Calculated properties

compound & symmetry & system & theory & result \\
\hline
Ga7Te10 & R32 & Cl substituting for Te (site 1 of 5), 1 in 20 & PET-MAD-S 1.6 (machine-learned potential) & substitutional energy -0.81 eV \\
tetragonal Hf5Cu3 & P4/mmm & neutral N interstitial (N_i), supercell of 32 atoms & r²SCAN & density of states N(E) averaged over approximately E_F ± 0.4 eV 0.731 states/eV per atom \\